| Compound | Space group | Case | Functional | Remark | Result |
|---|---|---|---|---|---|
| SnPb2STeSe | Cmcm, #63 | - | EV93 | - | hole effective mass (harmonic mean over directions) 0.152 mₑ |
| RbAlS2 | Ama2 | - | N12 | doubtful | hole effective mass (harmonic mean over directions) 2.756 mₑ |
| CdZn2PbSSe3 | Pmm2, #25 | - | DFT-PBEsol | - | hole effective mass (harmonic mean over directions) 0.662 mₑ; highest Γ-point phonon frequency of the simulation cell 274.1 cm⁻¹ |
| In2S5 | C2/m | - | MS-PBEl | doubtful | hole effective mass (harmonic mean over directions) 1.327 mₑ |
| KCs5H4F2 | C2/m, #12 | - | DFT-r2SCAN | - | hole effective mass (harmonic mean over directions) 1.144 mₑ; polycrystalline shear modulus in the Voigt-Reuss-Hill approximation 8.37 GPa; Hill Young's modulus EH 20.75 GPa; excess enthalpy over a mechanical mixture of Immm K3H2F and Immm Cs3H2F 12.33 meV/atom; Voigt-Reuss-Hill Poisson ratio ν_VRH 0.239; polycrystalline P-wave velocity 2.610 km/s |
| Sn4HfS9Se | Cm, #8 | ultrathin sheet, 2 layers | rVV10 | - | hole effective mass (harmonic mean over directions) 0.305 mₑ |
| ZrGeO4 | P4/nbm, #125 | - | TASK | doubtful | hole effective mass (harmonic mean over directions) 2.366 mₑ |
| Sb3AsSe6 | P21/m | sheet, 2 layers | vdW-DF2 | - | hole effective mass (harmonic mean over directions) 0.609 mₑ |